{"formula": "amorphous In-Zn oxide (In:Zn = 1:5)", "case": "O atom (bonded to 2 In and 2 Zn; 3.66 Å from the defect) at interstitial H (charge -1; as a hydroxyl; nearest metals Zn at 2.5 Å, Zn at 2.5 Å, Zn at 2.5 Å, Zn at 2.6 Å and Zn at 3.1 Å)", "xc": "r²SCAN", "remark": "such values missed their lab check; a learned potential made the glass; it may ionize in a larger cell; metals trap two of the electrons, and in HSE06 such forms are almost never as stable as charge +1", "quadrupole coupling C_Q of ¹⁷O [MHz]": 2.56, "field-gradient asymmetry η": 0.17}
{"formula": "amorphous In-Zn-O with In:Zn = 1:2", "case": "O atom (bonded to 2 In and 2 Zn; 3.92 Å from the defect) at an O vacancy holding two H (charge +2; as one H on metal and a hydroxyl; the missing O was bonded to 1 In and 3 Zn; nearest metals Zn at 1.9 Å, Zn at 2.0 Å, In at 2.2 Å, Zn at 2.2 Å and Zn at 2.8 Å)", "xc": "r²SCAN", "remark": "such values missed their lab check; a learned potential made the glass", "quadrupole coupling C_Q of ¹⁷O [MHz]": 1.08, "field-gradient asymmetry η": 0.55}
{"formula": "amorphous In-Ga-Zn-O (In:Ga:Zn = 2:1:3)", "case": "O atom (bonded to 1 In and 3 Zn; 3.35 Å from the defect) at an O vacancy with one H 3.6 Å away (charge -1; as H on metal; the missing O was bonded to 1 In, 2 Ga and 1 Zn; the metals nearest to the vacant site are Ga at 1.3 Å, In at 1.7 Å, Zn at 2.7 Å, Ga at 3.1 Å and Zn at 3.3 Å)", "xc": "r²SCAN", "remark": "such values missed their lab check; a learned potential made the glass; metals trap two of the electrons, and in HSE06 such forms are almost never as stable as charge +1", "quadrupole coupling C_Q of ¹⁷O [MHz]": -3.24, "field-gradient asymmetry η": 0.51}
{"formula": "non-crystalline Ga2O3", "case": "O atom (bonded to 3 Ga at 1.81 to 2.05 Å), defect-free, quenched sample 7", "xc": "r2SCAN with semicore states", "remark": "such values missed their lab check; a learned potential made the glass", "quadrupole coupling C_Q of ¹⁷O [MHz]": 4.75}
{"formula": "amorphous In-Zn-O with In:Zn = 5:1", "case": "O atom (bonded to 2 In and 2 Zn; 3.72 Å from the defect) at an O vacancy holding two H (charge +2; as one H on metal and a hydroxyl; the missing O was bonded to 3 In; nearest metals In at 2.0 Å, In at 2.1 Å, In at 2.3 Å, Zn at 3.4 Å and In at 3.6 Å)", "xc": "LAK on r2SCAN geometries", "remark": "such values missed their lab check; a learned potential made the glass", "quadrupole coupling C_Q of ¹⁷O [MHz]": -1.53}
{"formula": "amorphous In-Ga-Zn-O (In:Ga:Zn = 3:1:1)", "case": "O atom (bonded to 2 In and 2 Zn; to 2 In and 1 Zn without the defect; 3.59 Å from the defect) at interstitial H (charge -1; as H on metal; nearest metals Ga at 1.8 Å, In at 1.9 Å, Zn at 3.0 Å, In at 3.4 Å and In at 3.4 Å)", "xc": "r²SCAN", "remark": "such values missed their lab check; a learned potential made the glass; usually not the lowest form at this charge", "quadrupole coupling C_Q of ¹⁷O [MHz]": 4.33, "field-gradient asymmetry η": 0.20}
{"formula": "InGaZnO4 (amorphous, quench rate = 270 K/ps)", "case": "O atom (neighbours In at 2.03 Å (which has 5 O), In at 2.07 Å (5 O), In at 2.10 Å (6 O); 2.58 Å from the defect) at an O vacancy with one H 4.6 Å away (charge +1; as H on metal; the missing O was bonded to 1 In and 3 Zn; the metals nearest to the vacant site are Zn at 1.9 Å, Zn at 2.3 Å, In at 2.6 Å, Zn at 2.9 Å and Ga at 3.2 Å)", "xc": "HSE06 on r2SCAN geometries", "remark": "such values missed their lab check; a learned potential made the glass; includes a lasting rearrangement of the glass", "quadrupole coupling C_Q of ¹⁷O [MHz]": 5.35, "field-gradient asymmetry η": 0.31}
{"formula": "amorphous Ga-Zn-O with Ga:Zn = 1:5", "case": "O atom (bonded to 4 Zn; 3.04 Å from the defect) at interstitial H (charge -1; as H on metal; nearest metals Zn at 1.7 Å, Zn at 1.7 Å, Ga at 2.9 Å, Zn at 3.2 Å and Zn at 3.2 Å)", "xc": "LAK on r2SCAN geometries", "remark": "such values missed their lab check; a learned potential made the glass; usually not the lowest form at this charge", "quadrupole coupling C_Q of ¹⁷O [MHz]": 2.33}
{"formula": "amorphous In-Ga-Zn-O (In:Ga:Zn = 3:2:1)", "case": "O atom (bonded to 4 In; 3.41 Å from the defect) at an O vacancy (charge +2; the missing O was bonded to 4 In; nearest metals In at 2.2 Å, In at 2.4 Å, In at 2.5 Å, In at 2.5 Å and In at 3.0 Å)", "xc": "HSE06 on r2SCAN geometries", "remark": "such values missed their lab check; a learned potential made the glass; the sign means little, as η is near 1", "quadrupole coupling C_Q of ¹⁷O [MHz]": 1.92}
{"formula": "amorphous In-Zn oxide (In:Zn = 2:1)", "case": "O atom (bonded to 4 In at 2.15 to 2.30 Å), defect-free, quenched sample 8", "xc": "r2SCAN with semicore states", "remark": "such values missed their lab check; a learned potential made the glass; the sign means little, as η is near 1", "quadrupole coupling C_Q of ¹⁷O [MHz]": -2.20}
{"formula": "amorphous In-Ga-Zn-O (In:Ga:Zn = 2:1:2)", "case": "O atom (bonded to 4 Zn at 1.92 to 1.98 Å), defect-free, quenched sample 6", "xc": "LAK on r2SCAN geometries", "remark": "such values missed their lab check; a learned potential made the glass", "quadrupole coupling C_Q of ¹⁷O [MHz]": -1.47}
{"formula": "amorphous Ga-Zn-O with Ga:Zn = 2:1", "case": "O atom (bonded to 2 Ga and 1 Zn; 3.92 Å from the defect) at an O vacancy holding two H (charge 0; as two H on metals; the missing O was bonded to 3 Ga; nearest metals Ga at 1.8 Å, Ga at 2.1 Å, Ga at 2.2 Å, Zn at 3.4 Å and Ga at 3.5 Å)", "xc": "HSE06 on r2SCAN geometries", "remark": "such values missed their lab check; a learned potential made the glass", "quadrupole coupling C_Q of ¹⁷O [MHz]": 4.41}
{"formula": "amorphous In-Ga-O with In:Ga = 1:2", "case": "O atom (bonded to 1 In and 2 Ga; 3.25 Å from the defect) at interstitial H (charge -1; as a hydroxyl; nearest metals Ga at 2.5 Å, In at 2.6 Å, Ga at 2.8 Å, In at 2.9 Å and Ga at 2.9 Å)", "xc": "r²SCAN", "remark": "such values missed their lab check; a learned potential made the glass; metals trap two of the electrons, and in HSE06 such forms are almost never as stable as charge +1; includes a lasting rearrangement of the glass", "quadrupole coupling C_Q of ¹⁷O [MHz]": 3.18, "field-gradient asymmetry η": 0.43}
{"formula": "amorphous Ga-Zn-O with Ga:Zn = 1:2", "case": "O atom (bonded to 1 Ga and 3 Zn; 3.21 Å from the defect) at an O vacancy holding one H (charge +1; as H on metal; the missing O was bonded to 1 Ga and 2 Zn; nearest metals Ga at 1.7 Å, Zn at 1.9 Å, Zn at 3.3 Å, Zn at 3.3 Å and Ga at 3.3 Å)", "xc": "LAK on r2SCAN geometries", "remark": "such values missed their lab check; a learned potential made the glass; the sign means little, as η is near 1", "quadrupole coupling C_Q of ¹⁷O [MHz]": 2.69}
{"formula": "amorphous Ga-Zn-O with Ga:Zn = 5:1", "case": "O atom (bonded to 3 Ga; 3.95 Å from the defect) at interstitial H (charge +1; as a hydroxyl; nearest metals Ga at 2.4 Å, Ga at 2.4 Å, Ga at 2.8 Å, Ga at 3.0 Å and Ga at 3.1 Å)", "xc": "HSE06 on r2SCAN geometries", "remark": "such values missed their lab check; a learned potential made the glass", "quadrupole coupling C_Q of ¹⁷O [MHz]": 5.63}
{"formula": "amorphous In-Ga-O with In:Ga = 1:5", "case": "O atom (bonded to 2 In and 2 Ga; 3.15 Å from the defect) at an O vacancy (charge +2; the missing O was bonded to 3 Ga; nearest metals Ga at 1.7 Å, Ga at 2.1 Å, Ga at 2.2 Å, Ga at 2.5 Å and Ga at 3.3 Å)", "xc": "LAK on r2SCAN geometries", "remark": "such values missed their lab check; a learned potential made the glass", "quadrupole coupling C_Q of ¹⁷O [MHz]": 1.78}
{"formula": "amorphous In-Ga-Zn oxide (In:Ga:Zn = 3:1:2)", "case": "O atom (bonded to 1 Ga and 2 Zn; 2.82 Å from the defect) at an O vacancy with one H 2.8 Å away (charge -1; as H on metal; the missing O was bonded to 2 In, 1 Ga and 1 Zn; the metals nearest to the vacant site are In at 1.5 Å, In at 2.1 Å, Zn at 2.2 Å, Ga at 2.2 Å and Ga at 3.4 Å)", "xc": "LAK on r2SCAN geometries", "remark": "such values missed their lab check; a learned potential made the glass; metals trap two of the electrons, and in HSE06 such forms are almost never as stable as charge +1", "quadrupole coupling C_Q of ¹⁷O [MHz]": 4.74}
{"formula": "amorphous In-Ga-O with In:Ga = 1:1", "case": "O atom (bonded to 1 In and 2 Ga at 1.84 to 2.18 Å), defect-free, quenched sample 6", "xc": "LAK on r2SCAN geometries", "remark": "such values missed their lab check; a learned potential made the glass", "quadrupole coupling C_Q of ¹⁷O [MHz]": 3.64}
{"formula": "amorphous In-Ga-O with In:Ga = 2:1", "case": "O atom (bonded to 3 In; 2.82 Å from the defect) at interstitial H (charge -1; as H on metal; nearest metals Ga at 1.7 Å, In at 1.9 Å, In at 2.9 Å, In at 3.2 Å and Ga at 3.6 Å)", "xc": "HSE06 on r2SCAN geometries", "remark": "such values missed their lab check; a learned potential made the glass; usually not the lowest form at this charge", "quadrupole coupling C_Q of ¹⁷O [MHz]": 5.87}
{"formula": "amorphous In-Ga-Zn-O (In:Ga:Zn = 4:1:1)", "case": "O atom (bonded to 1 In, 2 Ga and 1 Zn; 3.05 Å from the defect) at an O vacancy with one H 3.5 Å away (charge -1; as H on metal; the missing O was bonded to 2 In and 1 Ga; the metals nearest to the vacant site are In at 1.7 Å, In at 1.8 Å, In at 2.1 Å, In at 3.0 Å and In at 3.6 Å)", "xc": "r²SCAN", "remark": "such values missed their lab check; a learned potential made the glass; it may ionize in a larger cell; metals trap two of the electrons, and in HSE06 such forms are almost never as stable as charge +1", "quadrupole coupling C_Q of ¹⁷O [MHz]": 4.54, "field-gradient asymmetry η": 0.21}
{"formula": "amorphous In-Ga-Zn-O (In:Ga:Zn = 1:2:1)", "case": "O atom (bonded to 3 In and 1 Zn; 3.93 Å from the defect) at an O vacancy with one H 2.3 Å away (charge -1; as H on metal; the missing O was bonded to 1 In, 2 Ga and 1 Zn; the metals nearest to the vacant site are Ga at 1.6 Å, In at 1.7 Å, Ga at 2.5 Å, Zn at 2.6 Å and In at 3.7 Å)", "xc": "r²SCAN", "remark": "such values missed their lab check; a learned potential made the glass; metals trap two of the electrons, and in HSE06 such forms are almost never as stable as charge +1", "quadrupole coupling C_Q of ¹⁷O [MHz]": -2.22, "field-gradient asymmetry η": 0.62}
{"formula": "amorphous In-Ga-Zn-O (In:Ga:Zn = 1:4:1)", "case": "O atom (bonded to 3 Ga; 2.82 Å from the defect) at an O vacancy (charge 0; the missing O was bonded to 1 In and 2 Ga; nearest metals In at 1.2 Å, Ga at 1.6 Å, Ga at 3.2 Å, Ga at 3.3 Å and Ga at 3.4 Å)", "xc": "HSE06 on r2SCAN geometries", "remark": "such values missed their lab check; a learned potential made the glass; includes a lasting rearrangement of the glass", "quadrupole coupling C_Q of ¹⁷O [MHz]": 5.94}
{"formula": "amorphous In-Ga-Zn-O (In:Ga:Zn = 1:1:2)", "case": "O atom (neighbours Ga at 1.76 Å (which has 3 O), Zn at 1.97 Å (4 O), Zn at 2.02 Å (5 O); 2.72 Å from the defect) at an O vacancy holding one H (charge +1; as H on metal; the missing O was bonded to 2 Ga and 1 Zn; nearest metals Ga at 1.7 Å, Zn at 2.1 Å, Ga at 2.4 Å, Zn at 3.5 Å and Zn at 3.6 Å)", "xc": "r²SCAN", "remark": "such values missed their lab check; a learned potential made the glass", "quadrupole coupling C_Q of ¹⁷O [MHz]": -4.20, "field-gradient asymmetry η": 0.25}
{"formula": "amorphous In-Ga-Zn oxide (In:Ga:Zn = 1:3:6)", "case": "O atom (bonded to 1 In, 1 Ga and 2 Zn; 3.10 Å from the defect) at an O vacancy holding one H (charge +1; as H on metal; the missing O was bonded to 1 Ga and 3 Zn; nearest metals Ga at 1.7 Å, Zn at 2.0 Å, Zn at 2.1 Å, Zn at 2.6 Å and Zn at 3.4 Å)", "xc": "r²SCAN", "remark": "such values missed their lab check; a learned potential made the glass", "quadrupole coupling C_Q of ¹⁷O [MHz]": 3.52, "field-gradient asymmetry η": 0.71}
{"formula": "amorphous In-Ga-Zn oxide (In:Ga:Zn = 2:3:1)", "case": "O atom (bonded to 1 In, 1 Ga and 1 Zn; to 2 In, 1 Ga and 1 Zn without the defect; 3.24 Å from the defect) at an O vacancy holding one H (charge -1; as H on metal; the missing O was bonded to 3 In and 1 Ga; nearest metals Ga at 2.0 Å, In at 2.3 Å, In at 2.3 Å, In at 2.4 Å and Ga at 2.8 Å)", "xc": "LAK on r2SCAN geometries", "remark": "such values missed their lab check; a learned potential made the glass; it may ionize in a larger cell; metals trap two of the electrons, and in HSE06 such forms are almost never as stable as charge +1; includes a lasting rearrangement of the glass", "quadrupole coupling C_Q of ¹⁷O [MHz]": 4.74}
{"formula": "amorphous In-Ga-Zn-O (In:Ga:Zn = 1:3:2)", "case": "O atom (bonded to 1 In and 3 Zn; 3.96 Å from the defect) at interstitial H (charge +1; as a hydroxyl; nearest metals Ga at 2.4 Å, In at 2.5 Å, In at 2.5 Å, Zn at 2.7 Å and Ga at 2.9 Å)", "xc": "r²SCAN", "remark": "such values missed their lab check; a learned potential made the glass", "quadrupole coupling C_Q of ¹⁷O [MHz]": -2.43, "field-gradient asymmetry η": 0.59}
{"formula": "amorphous In-Ga-Zn-O (In:Ga:Zn = 10:1:1)", "case": "O atom (bonded to 4 In at 2.16 to 2.58 Å), defect-free, quenched sample 6", "xc": "LAK on r2SCAN geometries", "remark": "such values missed their lab check; a learned potential made the glass", "quadrupole coupling C_Q of ¹⁷O [MHz]": 3.03}
{"formula": "amorphous In-Zn-O with In:Zn = 1:3", "case": "O atom (bonded to 2 In and 2 Zn; 2.89 Å from the defect) at an O vacancy holding one H (charge +1; as H on metal; the missing O was bonded to 1 In and 3 Zn; nearest metals Zn at 1.7 Å, Zn at 2.2 Å, In at 2.2 Å, Zn at 2.5 Å and Zn at 3.2 Å)", "xc": "LAK on r2SCAN geometries", "remark": "such values missed their lab check; a learned potential made the glass", "quadrupole coupling C_Q of ¹⁷O [MHz]": -2.80}
{"formula": "amorphous In-Ga-Zn-O (In:Ga:Zn = 4:2:3)", "case": "O atom (bonded to 2 In, 1 Ga and 1 Zn; 2.77 Å from the defect) at an O vacancy with one H 3.7 Å away (charge -1; as H on metal; the missing O was bonded to 1 In, 1 Ga and 2 Zn; the metals nearest to the vacant site are Zn at 1.6 Å, In at 2.0 Å, In at 2.2 Å, Zn at 2.3 Å and Ga at 3.0 Å)", "xc": "r²SCAN", "remark": "such values missed their lab check; a learned potential made the glass; it may ionize in a larger cell; metals trap two of the electrons, and in HSE06 such forms are almost never as stable as charge +1", "quadrupole coupling C_Q of ¹⁷O [MHz]": 1.90, "field-gradient asymmetry η": 0.63}
{"formula": "amorphous In-Ga-O with In:Ga = 3:1", "case": "O atom (bonded to 3 In and 1 Ga; 2.70 Å from the defect) at an O vacancy with one H 2.3 Å away (charge -1; as H on metal; the missing O was bonded to 4 In; the metals nearest to the vacant site are Ga at 1.6 Å, In at 2.2 Å, In at 2.3 Å, In at 2.6 Å and In at 3.7 Å)", "xc": "LAK on r2SCAN geometries", "remark": "such values missed their lab check; a learned potential made the glass; it may ionize in a larger cell; metals trap two of the electrons, and in HSE06 such forms are almost never as stable as charge +1", "quadrupole coupling C_Q of ¹⁷O [MHz]": 3.34}
{"formula": "amorphous Ga-Zn oxide (Ga:Zn = 1:1)", "case": "O atom (bonded to 2 Ga and 2 Zn; to 2 Ga and 1 Zn without the defect; 2.78 Å from the defect) at interstitial H (charge -1; as H on metal; nearest metals Zn at 1.7 Å, Zn at 1.8 Å, Ga at 3.0 Å, Ga at 3.1 Å and Ga at 3.1 Å)", "xc": "HSE06 on r2SCAN geometries", "remark": "such values missed their lab check; a learned potential made the glass; usually not the lowest form at this charge", "quadrupole coupling C_Q of ¹⁷O [MHz]": 4.40}